At the DFT-PBEsol level, Co4FeMn5 [P4/mmm] shows a single-crystal elastic constant C13 of 183.5 GPa, a single-crystal elastic constant C33 of 328.2 GPa, a single-crystal elastic constant C44 of 154.3 GPa, a maximum site-projected spin moment of 2.735 μB, a Poisson's ratio (Hill) of 0.290 and a longitudinal acoustic velocity (polycrystalline average) of 6.687 km/s.
According to DFT-HSE06, In2Mg3O6 [R3m] has a single-crystal elastic constant C13 of 82.38 GPa, a single-crystal elastic constant C33 of 198.8 GPa, a single-crystal elastic constant C44 of 57.18 GPa, a Poisson's ratio (Hill) of 0.329, a longitudinal acoustic velocity (polycrystalline average) of 6.651 km/s and a S-wave velocity of the polycrystalline material of 3.359 km/s.
At the DFT (LDA) level, PtSe2 [R-3m] shows a single-crystal elastic constant C13 of 23.98 GPa, a single-crystal elastic constant C33 of 58.16 GPa, a single-crystal elastic constant C44 of 9.66 GPa and a Poisson's ratio (Hill) of 0.319.
According to DFT-PBEsol, ScNaTe2 [R-3m] has a single-crystal elastic constant C13 of 21.29 GPa, a single-crystal elastic constant C33 of 51.13 GPa, a single-crystal elastic constant C44 of 20.14 GPa, a Poisson's ratio (Hill) of 0.251, a longitudinal acoustic velocity (polycrystalline average) of 3.632 km/s and a S-wave velocity of the polycrystalline material of 2.093 km/s.
At the DFT-r2SCAN level, MgRaPH [P3m1] shows a single-crystal elastic constant C13 of 23.13 GPa, a single-crystal elastic constant C33 of 51.43 GPa, a single-crystal elastic constant C44 of 33.43 GPa, a Poisson's ratio (Hill) of 0.233, a longitudinal acoustic velocity (polycrystalline average) of 3.960 km/s and a S-wave velocity of the polycrystalline material of 2.335 km/s.
According to DFT-r2SCAN, AlHgZr2 [P4/mmm] has a single-crystal elastic constant C13 of 91.12 GPa, a single-crystal elastic constant C33 of 151.3 GPa, a single-crystal elastic constant C44 of 80.97 GPa, a Poisson's ratio (Hill) of 0.316, a longitudinal acoustic velocity (polycrystalline average) of 4.485 km/s and a S-wave velocity of the polycrystalline material of 2.326 km/s.
According to DFT-PBEsol, YbTlS2 [P63/mmc] has a single-crystal elastic constant C13 of 33.92 GPa, a single-crystal elastic constant C33 of 100.7 GPa, a single-crystal elastic constant C44 of 27.87 GPa, a Poisson's ratio (Hill) of 0.269, a longitudinal acoustic velocity (polycrystalline average) of 3.497 km/s and a S-wave velocity of the polycrystalline material of 1.967 km/s.
According to DFT-PBEsol, GaPbIO6 [P312] has a single-crystal elastic constant C13 of 60.79 GPa, a single-crystal elastic constant C33 of 116.0 GPa, a single-crystal elastic constant C44 of 42.31 GPa, a Poisson's ratio (Hill) of 0.310, a longitudinal acoustic velocity (polycrystalline average) of 4.944 km/s and a S-wave velocity of the polycrystalline material of 2.595 km/s.
According to DFT-PBEsol, BiScCl6 [R-3] has a single-crystal elastic constant C13 of 16.85 GPa, a single-crystal elastic constant C33 of 44.07 GPa, a single-crystal elastic constant C44 of 21.96 GPa, a Poisson's ratio (Hill) of 0.219, a longitudinal acoustic velocity (polycrystalline average) of 3.358 km/s and a S-wave velocity of the polycrystalline material of 2.013 km/s.
According to r2SCAN+D3(BJ), ScSiSe3 [P-31m] has a single-crystal elastic constant C13 of 8.95 GPa, a single-crystal elastic constant C33 of 32.79 GPa, a single-crystal elastic constant C44 of 8.53 GPa and a Poisson's ratio (Hill) of 0.239.
At the DFT-r2SCAN level, Co2Pt5Zr [I4/mmm] shows a single-crystal elastic constant C13 of 179.6 GPa, a single-crystal elastic constant C33 of 295.9 GPa, a single-crystal elastic constant C44 of 95.35 GPa, a maximum site-projected spin moment of 2.219 μB, a Poisson's ratio (Hill) of 0.327 and a longitudinal acoustic velocity (polycrystalline average) of 4.569 km/s.
According to DFT-PBEsol, SnSe [P-6m2] has a single-crystal elastic constant C13 of 45.03 GPa, a single-crystal elastic constant C33 of 137.0 GPa, a single-crystal elastic constant C44 of 19.46 GPa, a Poisson's ratio (Hill) of 0.366, a longitudinal acoustic velocity (polycrystalline average) of 3.247 km/s and a S-wave velocity of the polycrystalline material of 1.494 km/s. When SnSe (Pnma) is measured, the transverse speed of sound is 1250 m/s, or 1.25 km/s (ultrasonic pulse echo). When SnSe (α, Pnma) is measured, the Poisson's ratio is 0.22 and the longitudinal speed of sound is 2717 m/s, or 2.717 km/s.
At the DFT-PBEsol level, Zn4Co5Ta [P4/mmm] (at the lattice parameters of TaPd5Zn4) shows a single-crystal elastic constant C13 of 49.74 GPa, a single-crystal elastic constant C33 of 49.21 GPa, a single-crystal elastic constant C44 of 51.93 GPa, a maximum site-projected spin moment of 1.364 μB, a Poisson's ratio (Hill) of 0.310 and a longitudinal acoustic velocity (polycrystalline average) of 3.121 km/s.
According to rev-vdW-DF2, HfSSe [P63mc] has a single-crystal elastic constant C13 of 8.82 GPa, a single-crystal elastic constant C33 of 37.69 GPa, a single-crystal elastic constant C44 of 7.59 GPa and a Poisson's ratio (Hill) of 0.243.
According to DFT-PBEsol, TiTa4Fe5 [P4/mmm] has a single-crystal elastic constant C13 of 173.9 GPa, a single-crystal elastic constant C33 of 358.4 GPa, a single-crystal elastic constant C44 of 70.50 GPa, a maximum site-projected spin moment of 1.130 μB, a Poisson's ratio (Hill) of 0.351 and a longitudinal acoustic velocity (polycrystalline average) of 5.105 km/s.
According to DFT-PBEsol, HgBa2Se2F2 [P-4m2] has a single-crystal elastic constant C13 of 39.34 GPa, a single-crystal elastic constant C33 of 57.15 GPa, a single-crystal elastic constant C44 of 30.96 GPa, a Poisson's ratio (Hill) of 0.292, a longitudinal acoustic velocity (polycrystalline average) of 3.525 km/s and a S-wave velocity of the polycrystalline material of 1.911 km/s.